{"formula": "bare Cu(111)", "case": "ordered monolayer of the alcohol C10H5F17O (R-OH → RO* + ½ H2, R = 1H,1H,2H,2H-perfluorodecyl), 3.04 molecules per nm², 1 per cell", "xc": "optB88-vdW on rev-vdW-DF2 geometries", "remark": "not checked against measurements; noisy by about 0.05 eV", "work function of the uncoated surface [eV]": 5.06}